At the r2SCAN+U level, SrV$_{11}$As$_8$O$_{35}$ [P4] (remark: the magnetic order is undecided) shows a maximum on-site magnetic moment of 0.71 Bohr magnetons, a spontaneous magnetization of 0.05 T and a magnetic energy difference ΔE = E$_{other}$ − E$_{FM}$ (lowest-energy other order) of -8 meV per magnetic atom. According to r2SCAN+rVV10, LiZn$_2$GaS$_4$ [Pmn2$_1$] has a mass density of 3.57 g/cm^3, an E$_{hull}$ (compound itself excluded from the hull) of 3 meV/atom and an E$_{coh}$ per atom of 3.62 eV per atom. According to r2SCAN meta-GGA, a (010)-oriented surface of Fe$_7$Co$_{11}$ [Cmmm] has a r²SCAN adsorption energy of O of -0.44 eV. At the r2SCAN with spin-orbit coupling level, Na$_2$Sr$_2$Th$_3$N$_6$ [R$\bar{3}$m] shows a valence-band-edge spin splitting calculated with r²SCAN of 0.000 meV, a linear-in-k spin-splitting parameter of the valence band edge from r²SCAN of 0.00 eV Å, a Rashba character of the spin texture around the valence band maximum in r²SCAN of 0.00 %, a r²SCAN spin-splitting energy ΔE at the CBM of 0.000 meV and a r²SCAN linear spin-splitting constant α$_{CBM}$ of 0.00 eV Å. At the HSE06 hybrid DFT level, CuZn$_9$S$_9$I [Pmc2$_1$] shows a theoretical energy gap of 2.1 eV. According to r2SCAN+U ΔSCF, scaled to measurement, Rb$_2$SrTaO$_3$N [Pc] has a Ce³⁺ 4f→5d_1 excitation energy of 2.15 eV and a Ce³⁺ 5d–4f emission energy of 1.86 eV. At the r2SCAN meta-GGA level, Ti$_2$Pt$_2$N [P$\bar{3}$m1] shows an E$_f$ of -1.2 eV per atom. At the HSE06 hybrid DFT level, Be$_4$ON$_2$ [Fd$\bar{3}$m] shows a theoretical energy gap of 3.4 eV. According to r2SCAN meta-GGA, TaOsIr$_2$ [P4/mmm] has an rms electron velocity at the Fermi level of 6.18 10⁵ m/s, an a-axis plasma energy ħω_p of 5.65 eV, a b-axis plasma frequency of 5.65 eV and a c-axis plasma frequency of 6.70 eV. At the r2SCAN meta-GGA level, Gd$_2$Hf$_2$O$_7$ [Fd$\bar{3}$m] shows a theoretical energy gap of 4.0 eV. At the r2SCAN meta-GGA level, ZrSn$_3$O$_8$ [P2/m] shows a volume of 12 Å3/atom. At the r2SCAN meta-GGA level, the (101) surface of CuAl2VN4 [I-42m] shows an E$_{surf}$ of 1.9 J m-2. At the r2SCAN+U level, Na$_4$LiCu$_5$O$_6$F$_2$ [P2$_1$/m] shows a bulk modulus of 54 GPa. According to r2SCAN+rVV10, Au$_2$SiS$_3$ [P2$_1$/c] has a mass density of 5.80 g/cm^3 and an E$_{coh}$ per atom of 3.93 eV per atom. According to GGA-PBEsol, W4BeB4 [Cmcm] has a mass density of 14.69 g/cm^3, an E$_{hull}$ (compound itself excluded from the hull) of 34 meV/atom and a DOS at the Fermi level of 0.32 per eV per atom. At the r2SCAN meta-GGA level, BaBiO$_2$Cl [Cmcm] shows an E$_f$ of -2.2 eV per atom.